[r²SCAN] calcite-type ScBO3 (R-3c): density = 3.44 g/cm³, energy above competing phases = -18 meV/atom, cohesive energy = 7.02 eV/atom [observed: density = 3.45 g/cm³ (calcite type)]
[r²SCAN] potassium cobalt arsenide KCoAs (P4/nmm): density = 3.55 g/cm³, energy above competing phases = 67 meV/atom, cohesive energy = 3.14 eV/atom, states at Fermi level = 0.58 per eV per atom
[r2SCAN+rVV10] thallium titanium tungsten selenide Tl2TiW2Se6 (P-62m): density = 8.50 g/cm³, energy above competing phases = 72 meV/atom, cohesive energy = 4.54 eV/atom
[r²SCAN] rhenium boride Re8B (P-3m1), treated as non-magnetic: density = 20.09 g/cm³, cohesive energy = 7.22 eV/atom, states at Fermi level = 0.736 per eV per atom
[r2SCAN+rVV10] zinc scandium molybdenum nitride ZnSc2Mo3N6 (P3m1): density = 6.98 g/cm³, energy above competing phases = 124 meV/atom, cohesive energy = 5.75 eV/atom, states at Fermi level = 0.54 per eV per atom
[r²SCAN] Pb3BiNiNb3O13 (P31): density = 7.68 g/cm³, energy above competing phases = 17 meV/atom, cohesive energy = 5.54 eV/atom
[r²SCAN] copper mercury aluminum telluride CuHg2AlTe4 (I-42m): density = 6.68 g/cm³, energy above competing phases = 9 meV/atom, cohesive energy = 2.49 eV/atom
[r²SCAN] LaNiSbO6 (P312): density = 5.91 g/cm³, energy above competing phases = -9 meV/atom, cohesive energy = 5.16 eV/atom